Computed values

| formula | space group | system | method | remark | result | expt. |
|---|---|---|---|---|---|---|
| GeSe2 | P-3m1 | - | rev-vdW-DF2 | - | density of states within about 0.2 eV of the Fermi level 0.316 states/eV per atom; mean Fermi velocity 3.309 10⁵ m/s | - |
| potassium cobalt selenide (KCoSe₂) | C2/c | - | PBEsol | not the ground state | largest spin moment on one atom 0.681 μB | - |
| InGa₃PSb₃ | R3m | - | r2SCAN | doubtful: it includes the strain energy of another functional's geometry | formation energy -0.23 eV/atom | - |
| PtCu3Al8 | C222 | -3% biaxial strain in the (100) plane, other dimensions held | PBEsol | - | mean distance to the nearest neighbour 2.489 Å; shortest distance from Cu to its first shell of neighbours 2.454 Å; longest distance from Cu to its first shell of neighbours 2.555 Å | - |
| GeBiInTe4 | I-4m2 | - | PBE | - | density 6.576 g/cm³; mean distance to the nearest neighbour 3.032 Å; lattice constant a 6.172 Å; lattice constant c 12.02 Å; mean distance from the In site to its 6 nearest neighbours 3.070 Å | - |
| SnSO₅ | Pnma | - | PBE | - | mean electron effective mass 0.31 m_e | - |
| AlPO4 | I-4 | +1.2% uniaxial strain along [110] | MACE-MPA-0 (machine-learned potential) | - | energy relative to the unstrained cell 0.320 meV/atom; uniaxial stress, positive in tension 0.529 GPa | - |
| rock-salt InN | Fm-3m | - | WC | - | Poisson's ratio (Hill average) 0.245; longitudinal speed of sound in a polycrystal 6.055 km/s; transverse speed of sound in a polycrystal 3.520 km/s; elastic Debye temperature 496.2 K | InN (wurtzite, P63mc): Debye temperature 660 K (calorimetric, calorimetry) |
| SnCdS2 | P4mm | - | rev-vdW-DF2 | - | density 5.030 g/cm³; mean distance to the nearest neighbour 2.644 Å; lattice constant a 5.030 Å; lattice constant c 3.852 Å; mean distance from the Cd site to its 4 nearest neighbours 2.585 Å | - |
| HfSSe | P3m1 | uniaxially strained by +1.5% along [11̄00] | PET-OMAD-S+D3(BJ) (machine-learned potential) | - | volume 21.6 Å³/atom | - |
| cobalt nickel silicide (Co₃NiSi₈) | R3̄m | +2% equibiaxial strain in (101̄0) | PET-OMat-S (machine-learned potential) | - | energy relative to the unstrained cell 7.306 meV/atom; mean in-plane stress, positive in tension 4.283 GPa | - |
| hafnium zirconium niobium oxide (Hf₂ZrNbO₈) | Pmm2 | +0.75% equibiaxial strain in (001) | PBE | - | lattice constant a 3.618 Å; lattice constant b 3.619 Å; lattice constant c 10.37 Å; density 8.184 g/cm³; mean distance to the nearest neighbour 2.069 Å; shortest distance from Nb to its first shell of neighbours 2.051 Å | - |